Task: estimate the TM result for VAu (space group P4/nmm) (remark: doubtful).
Answer: average electron speed at the Fermi level 2.937 10⁵ m/s

Q: What does HSE06 hybrid DFT give for ZrAgGa (space group C2/m)?
A: The near-Fermi-level density of states (DOS, window half-width ≈ 0.2 eV) is 0.440 states/eV per atom.

Q: What does HSE06 hybrid DFT give for NbRhCu4 (space group F-43m) (under 6 GPa pressure)?
A: The lowest ω_opt(Γ) (< 0 if imaginary) is 92.06 cm⁻¹.

Task: estimate the HSE06 hybrid DFT result for LiMoOsAl (space group F-43m).
Answer: near-Fermi-level density of states (DOS, window half-width ≈ 0.2 eV) 0.055 states/eV per atom, VRH shear modulus G 105.6 GPa, E_Hill 271.5 GPa, second-order elastic constant C11 303.9 GPa, second-order elastic constant C12 164.2 GPa and second-order elastic constant C44 139.3 GPa

Task: estimate the GGA-PBEsol result for BaRuN (space group P4_2/mmc) (remark: without LO-TO splitting).
Answer: maximum zone-center phonon frequency (no LO-TO splitting) 705 cm⁻¹

Task: estimate the HSE03 result for Ti2CSi (space group Imm2).
Answer: theoretical band gap E_g 0.00 eV

Q: What does HSE06 hybrid DFT give for WCoPtNi (space group P-1)?
A: The near-Fermi-level density of states (DOS, window half-width ≈ 0.4 eV) is 0.744 states/eV per atom.

Task: estimate the PET-OMAD-S (machine-learned potential) result for ordered Cs0.5Rb0.5YSe2 (space group P-6m2).
Answer: formation energy from the elements -1.76 eV per atom

Task: estimate the MS1 result for ScBa2TaO6 (space group Amm2).
Answer: V/N 14.3 Å^3/atom

Q: What does rVV10 give for TaSnSSe3 (space group P3m1)?
A: The near-Fermi-level density of states (DOS, window half-width ≈ 0.2 eV) is 0.417 states/eV per atom, the VRH shear modulus G is 20.98 GPa, the E_Hill is 53.31 GPa, the second-order elastic constant C11 is 113.6 GPa, the second-order elastic constant C12 is 31.68 GPa and the second-order elastic constant C13 is 14.71 GPa.

Q: What does HSEsol give for Fe2Pd3Zn (space group P4/mmm)?
A: The near-Fermi-level density of states (DOS, window half-width ≈ 0.4 eV) is 0.360 states/eV per atom, the spin polarisation of the electronic states near the Fermi level is -53.59 % and the highest spin magnetic moment among all atomic sites is 3.526 μ_B.

Task: estimate the PBEsol+D3 result for MgCd2Se3 (space group P-3m1).
Answer: V/N 21.4 Å^3/atom

Q: What does GGA-PBEsol give for Pb2MgS2Se (space group I4/mmm)?
A: The V/N is 24.1 Å^3/atom.

Task: estimate the GGA-PBEsol result for SrPdH2 (space group R-3m) (on the lattice of BaPdH2).
Answer: theoretical minimum direct band gap 1.206 eV

Task: estimate the r2SCAN meta-GGA result for NaCuAl2O4 (space group R-3m) (superlattice period 1 + 1).
Answer: median energy of optical transitions 11.03 eV

Q: What does GGA-PBEsol give for In2Ga3BSb6 (space group Pmm2)?
A: The bulk modulus is 53 GPa.

Q: What does r2SCAN meta-GGA give for Hf2Sn2O (space group P4/mmm)?
A: The lowest ω_opt(Γ) (< 0 if imaginary) is 25.99 cm⁻¹.

Task: estimate the MACE-MPA-0 (machine-learned potential) result for VNbCN (space group P4/nmm) (remark: doubtful: it relaxed to a cell whose proportions differ from the given one's by over 8%).
Answer: VRH shear modulus G 106.1 GPa, E_Hill 277.8 GPa, second-order elastic constant C11 518.9 GPa, second-order elastic constant C12 250.0 GPa, second-order elastic constant C13 162.9 GPa and second-order elastic constant C33 230.7 GPa

Q: What does PET-OMAD-S (machine-learned potential) give for In5AlAs6 (space group Pmm2)?
A: The VRH shear modulus G is 26.18 GPa, the E_Hill is 67.84 GPa, the isotropic Poisson ratio (VRH) is 0.295, the empirical Vickers hardness estimate is 3.954 GPa, the longitudinal wave velocity of the polycrystalline aggregate is 4.114 km/s and the transverse elastic wave velocity in the polycrystal is 2.217 km/s.

Task: estimate the DFT-LDA result for Li2GeSe3 (space group Imm2) (+2% biaxial strain in the (001) plane).
Answer: V/N 22.6 Å^3/atom

Task: estimate the MS-PBEl result for LuScCCl2 (space group P2/m).
Answer: direction-averaged hole mass m_h (harmonic mean) 0.862 m_0

Task: estimate the HSE06 hybrid DFT result for Ni2Si (space group Pmmn) (remark: doubtful: it includes the strain energy of another functional's geometry).
Answer: formation energy from the elements -0.51 eV per atom
In experiments on Ni2Si (orthorhombic, Pnma), the formation enthalpy is -34.1 kcal/mol (298 K).

Q: What does GGA-PBEsol give for Cd2Zn5Te7 (space group R3m)?
A: The lowest ω_opt(Γ) (< 0 if imaginary) is 19.72 cm⁻¹.

Q: What does GGA-PBEsol give for Cu2SnTe3 (space group Imm2) (-0.8% (001) biaxial strain) (remark: without LO-TO splitting)?
A: The maximum zone-center phonon frequency (no LO-TO splitting) is 186 cm⁻¹.

Task: estimate the EV93 result for Sr2BiSbO6 (space group R-3) (under 8 GPa pressure).
Answer: direction-averaged optical dielectric constant 4.646, orientationally averaged refractive index in the long-wavelength limit 2.155 and optical birefringence (extraordinary minus ordinary) -0.094

Task: estimate the HSE06@PBE result for NaNO2 (space group Imm2) (under 5 GPa pressure).
Answer: theoretical band gap E_g 4.21 eV
Experimentally, NaNO2 (Imm2) at ambient pressure has an optical gap of 3.14 eV (293 K).

Task: estimate the LAK result for BaPdAlSi2 (space group I4mm).
Answer: theoretical band gap E_g 0.00 eV

Q: What does HSE06 hybrid DFT give for SrNiSi (space group P4/nmm) (+1% biaxial strain in the (001) plane) (remark: without LO-TO splitting)?
A: The maximum zone-center phonon frequency (no LO-TO splitting) is 348 cm⁻¹.

Q: What does PET-MAD-S 1.6 (machine-learned potential) give for Fr2AgGaF6 (space group Fm-3m) (-1.5% (111) biaxial strain)?
A: The V/N is 17.9 Å^3/atom.

Q: What does HSE06 hybrid DFT give for BSi2P (space group I-42d) (on the lattice of BSi2As)?
A: The theoretical minimum direct band gap is 1.087 eV.

Task: estimate the PBEsol+DMFT result for NiGaAs (space group F-43m).
Answer: largest long-lived d-shell local moment in the paramagnetic state 0.044 μ_B, max. instantaneous d moment 0.978 μ_B and quasiparticle mass enhancement 1/Z 1.127

Q: What does r2SCAN meta-GGA give for MgCd2O3 (space group P-3m1) (-0.75% (0001) biaxial strain)?
A: The lattice strain Δd/d_0 of the (0001) planes is 0.591 %.